Simulation summary

With r²SCAN, we obtain for chalcopyrite MgSiP2 [I-42d] (temperature: 300) a lattice thermal conductivity in its best direction at 300 K by the Boltzmann equation in r2SCAN of 26.64 W/(m K), a mean lattice thermal conductivity with one isotope of each element at 300 K by the Boltzmann equation in r2SCAN of 27.08 W/(m K), a share of the heat-carrying phonons' scattering that is by four-phonon collisions at 300 K by the Boltzmann equation in r2SCAN of 6.3 %, a free path beyond which half of the heat is carried at 300 K by the Boltzmann equation in r2SCAN of 202.4 nm, a lattice thermal conductivity along a at 300 K by the Boltzmann equation in r2SCAN of 26.64 W/(m K) and a lattice thermal conductivity along b at 300 K by the Boltzmann equation in r2SCAN of 26.64 W/(m K).

When Th3As4 (I-43d) is measured, the thermal conductivity is 5.44 W/(m K). Calculations on Th3P4-type Th3As4 (temperature: 300) with r²SCAN yield a lattice thermal conductivity in its best direction at 300 K by the Boltzmann equation in r2SCAN of 3.30 W/(m K), a mean lattice thermal conductivity with one isotope of each element at 300 K by the Boltzmann equation in r2SCAN of 3.30 W/(m K), a share of the heat-carrying phonons' scattering that is by four-phonon collisions at 300 K by the Boltzmann equation in r2SCAN of 3.8 %, a free path beyond which half of the heat is carried at 300 K by the Boltzmann equation in r2SCAN of 29.3 nm, a lattice thermal conductivity along a at 300 K by the Boltzmann equation in r2SCAN of 3.30 W/(m K) and a lattice thermal conductivity along b at 300 K by the Boltzmann equation in r2SCAN of 3.30 W/(m K).

Calculations on BeO [P42/mnm] with r²SCAN yield a lattice thermal conductivity in its best direction at 300 K by the Boltzmann equation in r2SCAN of 299.85 W/(m K).

With r2SCAN+rVV10, we obtain for FeAlO4H2 [Pmn2_1] (temperature: 300) (remark: without scattering by spins) a lattice thermal conductivity in its best direction at 300 K by the Boltzmann equation in r2SCAN of 28.06 W/(m K), a mean lattice thermal conductivity with one isotope of each element at 300 K by the Boltzmann equation in r2SCAN of 18.27 W/(m K), a lattice thermal conductivity along a at 300 K by the Boltzmann equation in r2SCAN of 28.06 W/(m K), a lattice thermal conductivity along b at 300 K by the Boltzmann equation in r2SCAN of 5.36 W/(m K) and a lattice thermal conductivity along c at 300 K by the Boltzmann equation in r2SCAN of 21.22 W/(m K).

Calculations on Mg2Pt3O8 [C2/m] (temperature: 300) with r²SCAN yield a lattice thermal conductivity in its best direction at 300 K by the Boltzmann equation in r2SCAN of 40.78 W/(m K), a mean lattice thermal conductivity with one isotope of each element at 300 K by the Boltzmann equation in r2SCAN of 28.92 W/(m K), a share of the heat-carrying phonons' scattering that is by four-phonon collisions at 300 K by the Boltzmann equation in r2SCAN of 3.7 %, a free path beyond which half of the heat is carried at 300 K by the Boltzmann equation in r2SCAN of 122.1 nm, a lattice thermal conductivity along a at 300 K by the Boltzmann equation in r2SCAN of 11.76 W/(m K) and a lattice thermal conductivity along b at 300 K by the Boltzmann equation in r2SCAN of 33.65 W/(m K).

Calculations on Al4GaAs5 [P3m1] (temperature: 300) with r2SCAN+rVV10 yield a lattice thermal conductivity in its best direction at 300 K by the Boltzmann equation in r2SCAN of 53.97 W/(m K), a mean lattice thermal conductivity with one isotope of each element at 300 K by the Boltzmann equation in r2SCAN of 46.19 W/(m K), a share of the heat-carrying phonons' scattering that is by four-phonon collisions at 300 K by the Boltzmann equation in r2SCAN of 12.1 %, a free path beyond which half of the heat is carried at 300 K by the Boltzmann equation in r2SCAN of 193.2 nm, a lattice thermal conductivity along a at 300 K by the Boltzmann equation in r2SCAN of 53.97 W/(m K) and a lattice thermal conductivity along b at 300 K by the Boltzmann equation in r2SCAN of 53.97 W/(m K).

Calculations on Cs3KPdPtC4 [Cm] (temperature: 300) with r²SCAN yield a lattice thermal conductivity in its best direction at 300 K by the Boltzmann equation in r2SCAN of 6.69 W/(m K), a mean lattice thermal conductivity with one isotope of each element at 300 K by the Boltzmann equation in r2SCAN of 2.70 W/(m K), a share of the heat-carrying phonons' scattering that is by four-phonon collisions at 300 K by the Boltzmann equation in r2SCAN of 22.7 %, a free path beyond which half of the heat is carried at 300 K by the Boltzmann equation in r2SCAN of 10.1 nm, a lattice thermal conductivity along a at 300 K by the Boltzmann equation in r2SCAN of 0.70 W/(m K) and a lattice thermal conductivity along b at 300 K by the Boltzmann equation in r2SCAN of 0.67 W/(m K).

In experiments on BAs (zincblende, F-43m), the thermal conductivity is 1260 W/(m K) (single crystal, 298 K, isotopically pure 10B, highest of many spots, time-domain thermoreflectance). Calculations on wurtzite BAs [P63mc] (temperature: 300) with r²SCAN yield a lattice thermal conductivity in its best direction at 300 K by the Boltzmann equation in r2SCAN of 1169.46 W/(m K), a mean lattice thermal conductivity with one isotope of each element at 300 K by the Boltzmann equation in r2SCAN of 1240.25 W/(m K), a share of the heat-carrying phonons' scattering that is by four-phonon collisions at 300 K by the Boltzmann equation in r2SCAN of 24.5 %, a free path beyond which half of the heat is carried at 300 K by the Boltzmann equation in r2SCAN of 1049.3 nm, a lattice thermal conductivity along a at 300 K by the Boltzmann equation in r2SCAN of 1169.46 W/(m K) and a lattice thermal conductivity along b at 300 K by the Boltzmann equation in r2SCAN of 1169.46 W/(m K).